{"formula": "Cd₅Ag", "sg": "P-6m2", "xc": "HISS", "remark": "doubtful", "electronic DOS in a window of about ±0.2 eV centered on the Fermi energy [states/eV per atom]": 0.168}
{"formula": "ScIn2N3", "sg": "Immm", "xc": "DFT (PBEsol)", "electron band mass [mₑ]": 0.13}
{"formula": "B2 NiMn", "sg": "Pm-3m", "case": "under uniaxial strain of +4.5% in the [001] direction", "xc": "rMS-RPBEl", "electronic DOS in a window of about ±0.2 eV centered on the Fermi energy [states/eV per atom]": 0.416, "⟨v_F⟩ [10⁵ m/s]": 5.066, "spin polarization around the Fermi energy [%]": -18.98, "largest local magnetic moment (spin contribution) [Bohr magnetons]": 3.742, "strain-induced change in total energy [meV atom⁻¹]": -2.745, "uniaxial normal stress (compression negative) [GPa]": 1.272}
{"formula": "Sr2H2BrI", "sg": "P4mm", "xc": "PET-MAD-S 1.6+D3(BJ) (machine-learned potential)", "lowest q = 0 optical phonon frequency ν_opt (minus sign if imaginary) [cm^-1]": 73.00}
{"formula": "Zr4TiAg", "sg": "P4/mmm", "xc": "HSE06 hybrid DFT", "remark": "doubtful: it includes the strain energy of another functional's geometry", "E_f [eV/atom]": 0.03}
{"formula": "Sn₃SeS₅", "sg": "P3m1", "xc": "rVV10", "remark": "without LO-TO splitting", "highest optical phonon frequency at Γ [cm^-1]": 323}
{"formula": "MgCd₂Se₃", "sg": "Cmc2₁", "case": "biaxially strained by -1% in the (001) plane", "xc": "HSE06 hybrid DFT", "cell parameter a [angstrom]": 12.78, "lattice parameter b [angstrom]": 7.378, "unit-cell parameter c [angstrom]": 7.068, "density ρ [g/cm^3]": 4.845, "average distance from each atom to its closest neighbor [angstrom]": 2.592, "shortest Cd–neighbor distance in the first coordination shell [angstrom]": 2.647}
{"formula": "Ni2PdSn", "sg": "Cmcm", "xc": "HISS", "electronic DOS in a window of about ±0.2 eV centered on the Fermi energy [states/eV per atom]": 0.287}
{"formula": "CaNa₂S₂", "sg": "P-3m1", "xc": "rev-vdW-DF2", "elastic stiffness constant C13 [GPa]": 25.37, "elastic stiffness constant C33 [GPa]": 61.46, "elastic stiffness constant C44 [GPa]": 28.24, "polycrystalline Poisson's ratio ν (Hill average)": 0.253, "longitudinal wave velocity of the polycrystalline aggregate [km s⁻¹]": 5.737, "polycrystalline shear wave velocity [km s⁻¹]": 3.300}
{"formula": "PdSb₂", "sg": "Pnnm", "case": "under uniaxial strain of -2.4% in the [010] direction", "xc": "r2SCAN meta-GGA", "distance from antimony to the furthest atom in its first coordination sphere [angstrom]": 2.861, "mean transverse normal strain [%]": 0.718}
{"formula": "Li₆SbAs", "sg": "P4/mmm", "case": "1/1 superlattice", "xc": "rMS-RPBEl", "V/N [A^3/atom]": 16.3}
{"formula": "CaMg₂Bi₂", "sg": "P-3m1", "case": "biaxially strained by +1.5% in the (0001) plane", "xc": "vdW-DF3-opt2", "strain-induced change in total energy [meV atom⁻¹]": 3.380, "average in-plane normal stress (+ tensile, − compressive) [GPa]": 1.197}